Calculated properties

Q: What does optB88-vdW//rev-vdW-DF2 give for the reaction SiBr2N(CH3)2* → N(CH3)2* + SiBr2* on Sc/Si-terminated ScSi(010) (axes c < a < b) (remark: not checked against measurements)?
A: The reaction energy with each species adsorbed separately is -0.56 eV.

Task: estimate the TASK on r2SCAN geometries result for Sn-substituted GaP (F-43m, Ga-site dopant fraction 6.25%, dopant concentration 1.5×10²¹ cm⁻³) (without spin-orbit coupling, periodic arrangement of neutral dopant atoms, undoped bulk r2SCAN cell dimensions) (remark: not checked against measurements).
Answer: number of free electrons donated by each dopant atom 1

Task: estimate the r2SCAN+rVV10 result for the reaction AsH3(g) + Cl* → AsH2* + HCl(g) (exchange with a surface group; the molecule's H atom bonds to the surface group's Cl atom, and the rest of the molecule stays on the surface) at a surface Ga atom on GaSb (110) surface, otherwise clean (H on an adjacent Sb, 1.58 nm² surface cell).
Answer: Bader charge of the reacting Cl atom at the transition state -0.35 e, Bader charge of the reacting As atom at the transition state 0.23 e and Bader charge of the reacting H atom at the transition state 0.34 e

Task: estimate the PBE0-D3(BJ)/SMD//B3LYP-D4 result for acid hydrolysis of the Ti–O bond in the TiO2 cluster model Ti(OH)2F-OTi(OH)3 by aqueous H3O⁺ (extra explicit H2O: 3, etchant: 1 mol/L, reaction type: hydrolysis) (remark: this method missed its lab check; the change with temperature is unreliable; the metal has fewer neighbors than in many solids, so may react far more easily than its film; the metal may hold too few waters; ωB97M-V's barriers on metals are below measured ones; forms with a further bridge, which can be much lower, were left out).
Answer: per-bond log10 TST rate (rate in s⁻¹) for 1 M etchant at T = 80 °C 5.2 and per-bond log10 TST rate (rate in s⁻¹) for 1 M etchant at T = 160 °C 4.7